{"compound": "CuRb2Cs3Sb2", "space_group": "R-3m, #166", "method": "HSE06", "lattice parameter a [Å]": 6.377, "cell length c [Å]": 29.29, "ρ [g/cc]": 4.235, "⟨dNN⟩ [Å]": 3.329, "mean shortest distance from Sb to any other atom [Å]": 2.523}
{"compound": "CaNi2O5", "space_group": "Pmmn", "system": "(100) surface, 8.9 Å film", "method": "HSE06", "net magnetization [μ_B/atom]": 0.25}
{"compound": "Pd2ZrBaSb2", "space_group": "P-3m1, #164", "method": "SOGGA", "remark": "doubtful: it includes the strain energy of another functional's geometry", "enthalpy of formation [eV per atom]": -0.89}
{"compound": "ZnIr3V2", "space_group": "P4/mmm, #123", "system": "Cu incorporated on the Zn sublattice, 1 of 4 replaced", "method": "LDA", "N(E) within ~0.4 eV of EF [states/eV per atom]": 0.880}